* RuSi2 [#225]: GGA-PBE volume per atom 15.2 Å3/atom
* alpha-PbO [#129], under biaxial strain of -1.5% in the (001) plane: rVV10 (remark: without LO-TO splitting) top zone-centre optical mode 409 cm-1